Calculated properties

Tl2PuCl6 (space group P-3m1) / PBEsol / lowest optical phonon at the zone centre (negative if imaginary): -50.07 cm⁻¹
In6AsN5 (space group P31m) / PBEsol / bulk modulus: 115 GPa
Pt3FePdNi3 (space group P4mm) / PBEsol+DMFT / largest lasting moment of a d shell in the paramagnet: 2.706 μB / largest instantaneous moment of a d shell: 2.894 μB
GeClI (space group Pnma), cell parameters taken from SnClI / LDA (remark: doubtful) / hole mass (harmonic mean over directions): 0.888 m_e